First-principles data

trigonal IrZrCaO6 [#163] by r²SCAN => net moment 0.00 μB/atom
trigonal BiLiRbF6 [#163] by r²SCAN => net moment 0.00 μB/atom
monoclinic UK2Rb3O6 [#12] by r²SCAN => net moment 0.00 μB/atom
triclinic Bi7O20P4 [#2] by r²SCAN => net moment 0.00 μB/atom
monoclinic VBaS3 [#9] by r²SCAN => net moment 0.20 μB/atom
rock-salt NpN by r²SCAN => net moment 1.86 μB/atom; vs measured: saturation moment per atom 0.7 μB (NaCl type)
monoclinic PdSr6P2N [#14] by r2SCAN+rVV10 => net moment 0.00 μB/atom
La6GeN4 [Cmcm] by r²SCAN => net moment 0.00 μB/atom
Sr6Ga2Sn [Immm] by r²SCAN => net moment 0.00 μB/atom
triclinic Li4Fe3SbP4O16 [#1] by r2SCAN+U => net moment 0.11 μB/atom
tetragonal RhBaSi [#129] by r2SCAN+rVV10 => net moment 0.00 μB/atom
orthorhombic GaY3N [#63] by r²SCAN => net moment 0.00 μB/atom